| Compound | Space group | Case | Method | Calculated E_g [eV] | experimental value |
|---|---|---|---|---|---|
| Cu2CdSnO4 | C2/m | - | optB88-vdW | 0.2 | - |
| carbon | R-3m, #166 | sheet, 4L | HSEsol | 0.0 | C (graphene, P6/mmm): band gap = 0.26 eV (film, epitaxial monolayer on SiC, substrate-induced gap) |
| 1T-hafnium diselenide | - | sheet, 4L | HSE06@PBE | 1.1 | bulk HfSe2 (P-3m1): band gap = 1.13 eV |
| ordered In0.6Al0.4As | R3m, #160 | - | r²SCAN+rVV10 | 0.7 | - |